| crystal | space group | theory | calculated lowest direct bandgap [eV] | measured |
|---|---|---|---|---|
| ScTeBr | Pmmn | HSE06 hybrid DFT | 1.29 | - |
| chromium trioxide | Cmcm, #63 | HSE06 hybrid DFT | 2.73 | CrO3 (Ama2): optical gap = 2.0 eV |
| Li4SrSb2 | R-3m | HSE06 hybrid DFT | 2.09 | - |
| TlSbO3 | R-3, #148 | HSE06 hybrid DFT | 3.39 | - |
| Sr2Rb4Sb2O | I4/mmm, #139 | HSE06 hybrid DFT | 1.50 | - |
| I-gold(I) bromide | I41/amd, #141 | HSE06 hybrid DFT | 2.62 | - |
| Sn2SrCl6 | P3, #143 | HSE06 hybrid DFT | 3.66 | - |
| cesium hydroxide | Cmc21, #36 | HSE06 hybrid DFT | 5.62 | - |